monoclinic Ga2O3, Li_Ga–Va_O complex, charge -1, spin 1/2, on the O site with 3 Ga at a mean 1.91 Å and the Ga site with 6 O at a mean 2.00 Å, about C1 symmetry; HSE (remark: this charge is never the stable one); net spin on all the Ga atoms: 0.62 electrons; net spin on all the Li atoms: 0.03 electrons; net spin on all the O atoms: 0.35 electrons